| crystal | space group | case | theory | remark | ¹⁷⁷Hf isotropic hyperfine parameter a_iso [MHz] | axial part (A∥ − A_iso)/2 of the ¹⁷⁷Hf hyperfine tensor [MHz] |
|---|---|---|---|---|---|---|
| hafnium oxide HfO2 | Pca21 | H_{i}, charge 0, spin 1/2, about C1 symmetry, nucleus: Hf with 7 O at 2.05 to 2.22 Å, 4.6 Å from the atom with the most spin | HSE06 | hardly checked against measurements for such a metal; this charge is never the stable one; the electron may be partly the host's own; the orbital term is left out, and may be large; the isotropic part lacks core polarization | 29.5 | 0.98 |